With PBE, we obtain for Mn3Rh2Ir2 (space group #139) a formation energy of -0.22 eV/atom.